We ran r2SCAN+rVV10 on AlN with dual cation substitution by Mg (6.25%) and Mo (2.08%) in the layered-hexagonal (h-BN-type) phase, layers held planar (zero pressure, one Al44Mg3MoN48 SQS) and found that its Q_Bader(Al), mean is 2.53 e, its Q_Bader(Mg), mean is 1.71 e, its Q_Bader(Mo), mean is 2.31 e and its Q_Bader(N), mean is -2.47 e. When germanium replacing aluminum next to germanium replacing aluminum in alpha-aluminum oxide (energetically preferred configuration in each charge state) is calculated with DD-r2SCAN (remark: the pair may not be bound; not checked against measurements), the lowest eigenvalue of the elastic dipole tensor in charge state -2, with the Fermi level at the VBM (positive for lattice expansion) is 16.2 eV, the elastic dipole P_mid (intermediate eigenvalue, positive for outward expansion of the crystal), charge -2, EF = VBM is 54.4 eV and the P_max(q = -2, EF = E_VBM), largest eigenvalue of the elastic dipole tensor (positive = expansion) is 58.2 eV. When gaseous Hf(OEt) (name: ethoxohafnium) is calculated with binary-encounter-Bethe (BEB) theory on G0W0 levels//ωB97X-D3(BJ) (remark: not checked against measurements), the total electron ionization cross section at 8 eV is 1.27 Å², the total electron ionization cross section at 10 eV is 2.75 Å², the total electron ionization cross section at 12 eV is 4.03 Å², the total electron ionization cross section at 15 eV is 5.86 Å², the total electron ionization cross section at 20 eV is 8.70 Å² and the total electron ionization cross section at 30 eV is 12.1 Å². We ran ωB97M-V/SMD//B3LYP-D4 on the Si–H bond-breaking reaction of the model silicon cluster Si(SiH3)2F-H with NH2O⁻ in water (explicit solvation by 3 further H2O, 1 mol dm⁻³ etchant, by an associative mechanism) (remark: this method missed its lab check) and found that its effective activation Gibbs energy at 25 °C (maximum rise above the lowest preceding minimum, reactants and off-path minima included) is 77.2 kJ mol⁻¹, its log10 of the Eyring rate constant per bond (s⁻¹) at 25 °C and 1 M etchant is -0.7 and its common logarithm of the per-bond second-order rate constant k2 in L mol⁻¹ s⁻¹ (Eyring theory, 25 °C, infinite dilution) is 7.4. We ran PBEsol at r2SCAN's lattice on C on N's site next to a vacancy of N in BN (space group F-43m) (charge 0, Cs symmetry, atom: the defect's C, with 4 B as neighbours) and found that its highest local vibrational mode (LVM) frequency with only this atom allowed to move is 1041 1/cm. We ran DFT-HSE06 on palladium replacing aluminum in AlN (aluminum nitride) (total spin moment of 3 μB in the 0 charge state and 2 μB in the -1 charge state) (remark: such values missed their lab check) and found that its luminescence band width at 0 K for capture of an electron by the defect with charge 0 is 0.51 eV and its luminescence band width at 0 K for capture of a hole by the defect with charge -1 is 0.48 eV. When the O atom (of those within 4 Å) whose 1s level changes most at an O vacancy (charge 0) in amorphous ternary oxide containing indium and zinc in a mole ratio of 5 to 1 is calculated with LAK on r2SCAN geometries (remark: such values missed their lab check; a learned potential made the glass; most sites may ionize in a larger cell; some sites aren't minima in HSE06; some sites include a lasting rearrangement of the glass), the mean magnitude of the ¹⁷O quadrupolar coupling constant C_Q over the 8 sites coordinated by 3 In and 1 Zn is 2.30 MHz and the mean abs(C_Q) of ¹⁷O over 4 sites coordinated by 4 In is 2.26 MHz. When a Zn atom (bonded to 4 O; 2.37 Å from the defect) at interstitial H (charge -1; as a hydroxyl; nearest metals Zn at 2.4 Å, Zn at 2.4 Å, Zn at 2.7 Å, Zn at 2.7 Å and Zn at 3.0 Å) in amorphous ternary oxide containing indium and zinc in a mole ratio of 1 to 5 is calculated with DFT-r2SCAN (remark: such values missed their lab check; a learned potential made the glass; it may ionize in a larger cell; metals trap two of the electrons, and in HSE06 such forms are almost never as stable as charge +1; includes a lasting rearrangement of the glass), the zinc-67 quadrupolar coupling C_Q is -11.9 MHz and the EFG asymmetry parameter η is 0.26. When an O atom (bonded to 3 Ga; 2.72 Å from the defect) at interstitial H (charge +1; as a hydroxyl; nearest metals Ga at 2.4 Å, Ga at 2.5 Å, Ga at 2.6 Å, In at 2.8 Å and Ga at 2.8 Å) in amorphous ternary oxide containing indium and gallium in a mole ratio of 1 to 5 is calculated with HSE06 on r2SCAN geometries (remark: such values missed their lab check; a learned potential made the glass), the ¹⁷O quadrupole coupling C_Q (eQV_zz/h) is 6.01 MHz. We ran DFT-r2SCAN on an O atom (bonded to 3 Ga and 1 Zn; to 2 Ga and 1 Zn without the defect; 3.40 Å from the defect) at an O vacancy holding two H (charge +2; as one H on metal and a hydroxyl; the missing O was bonded to 1 In, 1 Ga and 1 Zn; nearest metals Ga at 2.0 Å, In at 2.2 Å, Zn at 2.2 Å, Ga at 3.2 Å and Ga at 3.8 Å) in amorphous InGaZnO_x (In/Ga/Zn molar ratio 1/4/1) (remark: not checked against measurements; a learned potential made the glass; without the cell's charged background, about 0.2 eV higher per unit of positive charge; with the core hole its sign may differ) and found that its O 1s BE shift (initial state only) vs. mean O BE of the defect-free film is 0.70 eV and its initial-state O 1s core-level shift (CLS) from the same atom's binding energy in the pristine structure is 0.52 eV. When a surface Si atom (bonded to 3 Si, and to N of the adsorbate; 0.4 Å below the adsorbate-free surface's top heavy atom; one of 2 alike) beside intact adsorbed Zr(NEtMe)4 on p(2×2) asymmetric-dimer reconstruction of clean Si(100) (areal coverage of 0.42 per square nanometer) is calculated with r2SCAN ΔSCF on r2SCAN+rVV10 geometries (remark: its lab check passed, but had no case like this; partly dissociated, with a bond stretched by over 18%), the binding energy Eb of the silicon 2p3/2 level with respect to the vacuum level of the surface without adsorbates (calibrated to one measured line) is 104.68 eV, the Si 2p3/2 CLS relative to the substrate component is 0.44 eV, the Si 2p3/2 XPS shift due to initial-state effects, measured from the substrate's own peak is 0.29 eV and the screening component of the substrate-referenced silicon 2p3/2 binding-energy shift is 0.15 eV. We ran DFT-HSE06 on phosphorus replacing oxygen in monoclinic gallium(III) oxide (3-fold Ga-coordinated O site, mean distance 1.87 Å, total magnetic moment 1 μB for q = +2 and 0 μB for q = +1, metastable configuration for q = +2) (remark: one charge is never the lowest (negative U); such energies were too low in their lab check) and found that its vertical optical emission energy, conduction band to defect, charge +2 before capture is 1.97 eV and its vertical optical ionization energy, electron to the conduction band, initial charge state +1 is 4.12 eV. When Ti migration by the interstitial mechanism in zinc-blende InP (space group F-43m) (path: the lowest for long-range travel, charge +4) is calculated with DFT-r2SCAN (remark: this method missed its lab check), the migration barrier at a hydrostatic volumetric strain of -1.5% is 2.230 eV, the migration barrier at a hydrostatic volumetric strain of +1.5% is 2.183 eV, the minimum hopping barrier among orientations at ε_biaxial = -2% in the (001) plane is 2.208 eV, the minimum hopping barrier among orientations at ε_biaxial = +2% in the (001) plane is 2.151 eV, the Em under [110] uniaxial stress at -1% strain (most favourable orientation) is 2.201 eV and the Em under [110] uniaxial stress at +1% strain (most favourable orientation) is 2.191 eV. When the reaction MoCp2Cl2(g) + 6 HCHO(g) → Mo(s) + 5 C2H2(g) + 6 CO(g) + 5 H2(g) + 2 HCl(g) is calculated with optB88-vdW//rev-vdW-DF2 (remark: this method missed its lab check, putting depositions too far uphill), the ΔEel for the reaction is 13.74 eV, the thermodynamic driving force as ΔG of reaction at 200 °C, each gas at 1 bar is 4.52 eV, the thermodynamic driving force as ΔG of reaction at 300 °C, each gas at 1 bar is 2.92 eV and the thermodynamic driving force as ΔG of reaction at 400 °C, each gas at 1 bar is 1.30 eV. When an O atom (bonded to 2 Ga and 1 Zn at 1.83 to 1.94 Å) in amorphous ternary oxide containing gallium and zinc in a mole ratio of 2 to 1 (non-defective cell, melt-quench realization 6) is calculated with HSE06 on r2SCAN geometries (remark: such values missed their lab check; a learned potential made the glass), the ¹⁷O quadrupole coupling C_Q (eQV_zz/h) is 5.85 MHz. We ran r2SCAN+rVV10 on polar orthorhombic (Pca21) Hf0.5Zr0.5O2 with Sr on 3.12% of the cation sites and compensating vacancies on 1.56% of the O sites ((111) film at 0% biaxial strain, one quasi-random Zr16Hf15SrO63 cell, uniform polarization reversal through the tetragonal structure) and found that its mean anion travel with respect to the cation sublattice is 0.531 angstrom and its average dynamical charge per anion along the switching path is -1.96 e. We ran ωB97M-V/SMD//B3LYP-D4 with 12 explicit outer waters on the displacement of 2 H2O from aqueous [Ga(H2O)6]³⁺ by one C7H4O3²⁻ ion to form [Ga(C7H4O3)(H2O)4]⁺ (ligand, in any protonation state: salicylate) (remark: this method missed its lab check; the method's mean absolute error on like measurements is 2.5 log units) and found that its log10 of the complex formation constant at 25 °C is 17.5 and its ΔG°_rxn(25 °C) is -99.8 kJ mol⁻¹. We ran rev-vdW-DF2 on diffusion of the interstitial O along the coincidence interface of NiAl(110) with two sheets of graphene (surface cell ratio 9:20, relative rotation 30°, residual graphene strain 0.8% / -1.2%) (remark: the same calculation in r2SCAN missed its lab check; an idealized interface) and found that its migration barrier along [001] is 0.90 eV, its migration barrier along [1-10] is 0.90 eV, its excess migration barrier over bulk for the easiest direction is 0.78 eV and its migration barrier in the easiest direction minus the bulk's, plus the segregation energy is -1.51 eV. We ran DFT-r2SCAN on potassium replacing silicon in NbSi2 (niobium disilicide) (space group P6222) (remark: not checked against measurements) and found that its heat of solution of potassium (references: bulk K and bulk Si) is 6.34 eV. When a C atom (bonded to 3 H and Al; one of 2 alike) of intact adsorbed AlMe2Cl on F-terminated amorphous SiO2 (4.1 F nm⁻²) (areal coverage of 0.69 per square nanometer) is calculated with PBEsol ΔSCF on r2SCAN+rVV10 geometries (remark: its lab check passed, but had no case like this; one small patch, and a learned potential made the glass; the surface is metastable, as it has a lower form; at best metastable, as a reacted form is lower), the binding energy Eb of the carbon 1s level with respect to the vacuum level of the surface without adsorbates (calibrated to one measured line) is 289.07 eV. When the nitrogen–vacancy pair in Ge (germanium) (at the measured lattice, charge -2, spin 1/2, about Cs symmetry, nucleus: N with 3 Ge at 1.94 to 1.95 Å, part of the defect, 4.18 Å from the atom with the most spin) is calculated with DFT-HSE06 (remark: probably depends on the cell's size; sensitive to the k-mesh), the ¹⁴N principal hyperfine coupling constant (smallest in magnitude) is 0.00 MHz, the principal component of A(¹⁴N) with the second-largest magnitude is -0.08 MHz, the largest-magnitude principal value of the ¹⁴N hyperfine tensor is 0.47 MHz and the core spin-polarisation contribution to the ¹⁴N Fermi contact term is -0.18 MHz. When a single adsorbed platinum atom on (111)-oriented gold strained 3% in biaxial tension is calculated with transition-state theory on PBEsol with r2SCAN+rVV10's prefactor (remark: not checked against measurements; the prefactor is assumed, and may be tenfold off), the per-path rate constant for adatom exchange with a surface atom at 25 °C is 250 s⁻¹, the per-path rate constant for adatom exchange with a surface atom at 100 °C is 26000 s⁻¹, the per-path rate constant for adatom exchange with a surface atom at 250 °C is 5e+06 s⁻¹ and the per-path rate constant for adatom exchange with a surface atom at 400 °C is 9.2e+07 s⁻¹. We ran r2SCAN with HSE06 band edges on interstitial Au in Al7BN8 (space group Cm) (an ordered alloy, in the growth that favours it most, with chemical potentials relative to the elements of 0 eV for Au) (remark: a lower state may be missing; an unsure finite-size correction; not checked against measurements) and found that its defect formation energy at the valence band maximum (q = +3) is 2.48 eV. When Cl transport along the coincidence interface of Mo(110) with TaN(0001) of WC type, N-terminated (15:14 coincidence cell, rotation angle 0.4°, TaN strained by 1.4% and -0.7%) is calculated with DFT-PBEsol (remark: the same calculation in r2SCAN missed its lab check; an idealized interface), the segregation energy from the energetically most favorable site in bulk molybdenum (negative if exothermic) is -1.01 eV. When an O atom (bonded to 1 In and 3 Zn; 3.43 Å from the defect) at an O vacancy holding one H (charge -1; as H on metal; the missing O was bonded to 1 Ga and 2 Zn; nearest metals Ga at 1.6 Å, Zn at 1.7 Å, Zn at 2.3 Å, Zn at 3.1 Å and Zn at 3.2 Å) in amorphous In-Ga-Zn oxide (In:Ga:Zn = 1:1:4) is calculated with LAK on r2SCAN geometries (remark: such values missed their lab check; a learned potential made the glass; metals trap two of the electrons, and in HSE06 such forms are almost never as stable as charge +1), the ¹⁷O quadrupole coupling C_Q (eQV_zz/h) is 3.44 MHz. When a zinc-on-gallium antisite defect next to tungsten replacing indium in InGaZnO4 (IGZO) (space group P2/m) (Ga and Zn ordered in rows, charge +1, spin 1/2, on the In site with 6 O at a mean 2.19 Å, about C1 symmetry, nucleus: Ga with 5 O at 1.86 to 2.12 Å, 3.64 Å from the atom with the most spin) is calculated with DD-PBE0 on HSE06 geometries (remark: the isotropic part lacks core polarization), the ⁶⁹Ga isotropic hyperfine coupling is 32.0 MHz and the b(⁶⁹Ga) (axial hf term, A∥ = a + 2b) is 1.41 MHz. When a single Ir adatom on Ir(111) with 25% of the surface-layer atoms replaced by Ge is calculated with transition-state theory on RPBE with r2SCAN+rVV10's prefactor (remark: not checked against measurements; the adatom is metastable, as it's lower once it enters or rearranges the surface; the adatom is partly embedded, or the surface buckles under it; the added element's arrangement is assumed), the site-to-site jump frequency per path along the easiest direction at 25 °C is 52000 s⁻¹ and the site-to-site jump frequency per path along the easiest direction at 100 °C is 2e+06 s⁻¹. When diffusion of the pair of substitutional W and a vacancy on Rh sites along the Σ3 (111)[1-10] symmetric tilt grain boundary in CsCl-type RhAl is calculated with DFT-r2SCAN (remark: not checked against measurements; a path might leave an antisite behind), the migration barrier along [1-10] is 2.76 eV, the migration barrier along [11-2] is 2.76 eV, the excess migration barrier over bulk for the easiest direction is -1.04 eV and the migration barrier in the easiest direction minus the bulk's, plus the segregation energy is -1.91 eV. We ran r2SCAN+rVV10//rev-vdW-DF2 on the reaction Rh(CH2CHCHCH2)(Cp)* → Rh(cyclo[CCHCHCHCH])(CH2CHCHCH2)* + H* on Rh(211) precovered with 7.3 CO per nm² (1.78 nm² cell) (remark: the same calculation in rev-vdW-DF2 missed its lab check on clean surfaces' barriers; the slab's lower magnetic state isn't used; it binds differently on the clean surface) and found that its ΔEa,app (covered − clean), with gas-phase reference states is 1.57 eV. We ran DFT-r2SCAN on an In atom (bonded to 5 O; 3.13 Å from the defect) at an O vacancy with two H 4.3 Å away (charge 0; as two H on metals; the missing O was bonded to 4 In; the metals nearest to the vacant site are In at 2.2 Å, In at 2.7 Å, In at 2.7 Å, In at 2.9 Å and Zn at 3.0 Å) in amorphous ternary oxide containing indium and zinc in a mole ratio of 1 to 2 (remark: such values missed their lab check, which had only other elements; a learned potential made the glass; includes a lasting rearrangement of the glass) and found that its ¹¹⁵In C_Q is -314 MHz and its EFG asymmetry parameter η is 0.45. We ran HISS on Si on Hf's site near the interface of monoclinic HfO2(001) on amorphous SiO2 (1.3 Å into monoclinic HfO2 from interface 1, site bonded to 7 O) (remark: one site in one model; a metastable level in HSE06; involves a charge at which the stack's own anions bond to each other; the same calculation in HSE06 missed its lab check) and found that its E(+2/+1) − Ev, m-HfO2 is 2.03 eV. We ran PBEsol ΔSCF on HSE06 geometries on an N atom (bonded to 1 Si at 1.76 Å and 3 Ga at 1.98 to 2.04 Å; bonded to the added Si; 1.4 Å into the GaN from the interface at the Ga face (0001) of GaN) at a Ga dangling bond (backed by three N) with Si in place of the Ga (charge +1; spin moment 1 μB; 0.9 Å into the GaN from the interface at the Ga face (0001) of GaN) in a stack of SiO2/GaN (polar faces) (remark: atoms' shifts narrowly missed their lab check; one small model of the interface; the mean of any spin-split line) and found that its N 1s binding energy shift referenced to the average in the interior of defect-free GaN is 0.58 eV.